First-principles data

Formula  Symmetry  Functional  Rh 4d projected DOS at the Fermi level (states/eV per Rh atom)  Pd 4d projected DOS at the Fermi level (states/eV per Pd atom)  Pt 5d projected DOS at the Fermi level (states/eV per Pt atom)
Pt12Pd6Rh  R-3, No. 148  DFT-r2SCAN  1.49  1.25  1.32